Simulation summary

crystal & space group & theory & result \\
\hline
ScAu2Zn2 & I4/mmm & r2SCAN & absorption of a small sphere in water (400 to 700 nm) 20 μm²/μm³; absorption of a small sphere in water (700 to 1350 nm) 4.7 μm²/μm³ \\
ThRh4B4 & P42/nmc & r2SCAN & interband ε2 (3 eV) 13; interband ε2 (5 eV) 11 \\
B$_{4}$Fe$_{4}$Sc & P4$_{2}$/n & r2SCAN & plasma frequency 1.21 eV; rms Fermi velocity 1.22 ×10⁵ m/s; resistivity times mean free path 44.3 ×10⁻¹⁶ Ω m²; lowest plasma frequency 1.15 eV; highest plasma frequency 1.33 eV; resistivity times mean free path along best axis 41.0 ×10⁻¹⁶ Ω m² \\
AuCGeSc$_{4}$ & Cmcm & r2SCAN & mean Bader basin volume (Sc) 11.6 Å³; mean Bader basin volume (Au) 36.8 Å³; mean Bader basin volume (Ge) 35.2 Å³; mean Bader basin volume (C) 16.0 Å³ \\